DFT results

1. Rb2PdH4 (I4/mmm): AM05 isotropic shear modulus μ (Hill approximation) 6.32 GPa, VRH-averaged elastic modulus E 16.24 GPa, single-crystal elastic constant C11 19.71 GPa, single-crystal elastic constant C12 8.32 GPa, single-crystal elastic constant C13 7.84 GPa, single-crystal elastic constant C33 27.06 GPa